Task: estimate the r²SCAN+rVV10 result for Cs$_{2}$Ga$_{2}$BiAsO (Cm, no. 8).
Answer: Cs$_{2}$Ga$_{2}$As$_{2}$O–Cs$_{2}$Ga$_{2}$Bi$_{2}$O mixing energy (C2/m endmembers as reference) 31.39 meV atom⁻¹